1. BH3* + F* → BH2* + HF* on Mo(110) (10.7 F/nm² precoverage), cell cross-section 1.12 nm^2: rev-vdW-DF2 (remark: this method missed its lab check on clean surfaces' barriers; the layer rearranges into a higher form than its reference, and a lower one may exist; the layer has a lower arrangement that the search missed) activation barrier from the separately adsorbed reactants 1.72 eV
2. the reaction Ru(Cp)* + O* → Ru(cyclo[CCHCHCHCH])* + OH* on Ru(10-11): r2SCAN+rVV10//rev-vdW-DF2 (remark: the same calculation in rev-vdW-DF2 missed its lab check) activation barrier from the separately adsorbed reactants 1.58 eV
3. elementary step CH3NC(CH3)NCH2* + O* → CH3NC(CH3)NCH* + OH* on Rh(111): r2SCAN+rVV10//rev-vdW-DF2 (remark: the same calculation in rev-vdW-DF2 missed its lab check; the slab's lower magnetic state isn't used) activation barrier from the separately adsorbed reactants 1.54 eV
4. H abstraction from CH3CH2OH* by Me-amd* yielding CH3CH2O* and HMe-amd* on the (111) surface of nickel, HMe-amd: N,N'-dimethylacetamidine, Me-amd: N,N'-dimethylacetamidinate: rev-vdW-DF2 (remark: this method missed its lab check) activation barrier from the separately adsorbed reactants 0.19 eV
5. reaction Ir(acac)2* + O* → Ir(acac)* + CH3C(O)2CHC(CH3)O* on Ir(211), acac: acetylacetonate: r2SCAN+rVV10//rev-vdW-DF2 (remark: the same calculation in rev-vdW-DF2 missed its lab check; the barrier may be far too high, as the path may not begin at the reactant's lowest pose) activation barrier from the separately adsorbed reactants 2.34 eV
6. the reaction Al(CH3)2* + TaI5* → Al(CH3)2I* + TaI4* on Al-terminated Al3Ta(110): rev-vdW-DF2 (remark: this method missed its lab check; a lower minimum lies just before the saddle; further bonds break past the saddle; the top lies below the separated reactants or products) activation barrier from the separately adsorbed reactants -0.11 eV
7. O* + NH* → N* + OH* on W(110): rev-vdW-DF2 (remark: this method missed its lab check) activation barrier from the separately adsorbed reactants 1.65 eV
8. reaction TiCl* + H* → Ti* + HCl* on Al-terminated γ-TiAl(110): r2SCAN+rVV10//rev-vdW-DF2 (remark: the same calculation in rev-vdW-DF2 missed its lab check; the energy of spin polarization is rev-vdW-DF2's; the slab's lower magnetic state isn't used; the top lies below the separated reactants or products) activation barrier from the separately adsorbed reactants 2.71 eV
9. the reaction SiCl* + H* → HCl* + Si* on Si-terminated tetragonal MoSi2(112) precovered with 14.5 O per nm², 1.24 nm² cell: rev-vdW-DF2 (remark: this method missed its lab check on clean surfaces' barriers; the surface itself rearranges; the layer rearranges into a higher form than its reference, and a lower one may exist; the layer has a lower arrangement that the search missed; the barrier may be too high, as the path starts above the reactants' lowest state; may include a further rebuilding of the surface) activation barrier from the separately adsorbed reactants 3.58 eV, reverse activation barrier from the separately adsorbed products 0.98 eV
10. the reaction WOF4* + SiH3* → WOF3* + SiH3F* on Si-terminated tetragonal WSi2(112): r2SCAN+rVV10//rev-vdW-DF2 (remark: the same calculation in rev-vdW-DF2 missed its lab check; the path may rise further; only an estimate, as no saddle converged) activation barrier from the separately adsorbed reactants 0.03 eV
11. the reaction CHCHCH2O* + O* → CCHCH2O* + OH* on Co(0001): r2SCAN+rVV10//rev-vdW-DF2 (remark: the same calculation in rev-vdW-DF2 missed its lab check) activation barrier from the separately adsorbed reactants 0.93 eV
12. step in which adsorbed Al(C2H5)3Br and adsorbed ScBr2 react to give adsorbed Al(C2H5)2Br and adsorbed Sc(C2H5)Br2 on Al/Sc-terminated Al3Sc(111): r2SCAN+rVV10//rev-vdW-DF2 (remark: the same calculation in rev-vdW-DF2 missed its lab check; the saddle is only one stage's, and another may be higher; DFT didn't follow the whole path) activation barrier from the separately adsorbed reactants 0.33 eV
13. reaction RhCl3* + Si* → RhCl2* + SiCl* on Si-terminated MnP-type RhSi(011) (axes b < a < c): r2SCAN+rVV10//rev-vdW-DF2 (remark: the same calculation in rev-vdW-DF2 missed its lab check; the saddle has no imaginary mode on a rigid slab; the barrier may be too low, as DFT didn't follow the whole path) activation barrier from the separately adsorbed reactants 0.28 eV
14. reaction Ti(N(CH3)2)2Cl2* + SiH3* → Ti(N(CH3)2)2Cl* + SiH3Cl* on Si-terminated C54-TiSi2(111): rev-vdW-DF2 (remark: this method missed its lab check) activation barrier from the separately adsorbed reactants 1.15 eV